Simulation summary

| Formula | Functional | Remark | Gibbs adsorption energy within the harmonic approximation at 200 °C and 10 Pa [eV] | Gibbs adsorption energy within the harmonic approximation at 300 °C and 10 Pa [eV] | Gibbs adsorption energy within the harmonic approximation at 400 °C and 10 Pa [eV] |
|---|---|---|---|---|---|
| Al(CH3)3 on Mo(111) | rev-vdW-DF2 | this method missed its lab check on binding energies; some starts fell apart, so it may be short-lived | -1.63 | -1.33 | -1.02 |
| C2H2 on the Mo/Si-terminated (110) surface of tetragonal MoSi2 | r2SCAN+rVV10//rev-vdW-DF2 | the same calculation in rev-vdW-DF2 missed its lab check on binding energies | -2.03 | -1.77 | -1.50 |
| cyclo[C(CH2CH3)CH2CH2CH2CH] adsorbed on Ru(10-15) | r2SCAN+rVV10//rev-vdW-DF2 | the same calculation in rev-vdW-DF2 missed its lab check on binding energies | -1.24 | -0.95 | -0.66 |